Simulation summary

Q: What does LAK on r2SCAN geometries give for an O atom (bonded to 1 In, 2 Ga and 1 Zn at 1.88 to 2.61 Å) in amorphous InGaZnO$_{4}$ with a low mass density of 4.75 g cm⁻³ (quenched structure 4, no defects) (remark: such values missed their lab check; a learned potential made the glass)?
A: The ¹⁷O quadrupolar coupling constant C_Q is 2.40 MHz.